First-principles data

wurtzite gallium nitride, Mn_{Ga}–Al_{Ga}, charge +1, spin 3/2, about C1 symmetry, nucleus: Ga with 4 N at 1.93 to 1.95 Å, 3.24 Å from the atom with the most spin by r²SCAN on HSE06 geometries (remark: the isotropic part lacks core polarization; in a test radical the isotropic part was over 25% off the all-electron value) → isotropic ⁶⁹Ga hyperfine coupling a 26.1 MHz, axial ⁶⁹Ga hyperfine coupling b (A∥ = a + 2b) 2.01 MHz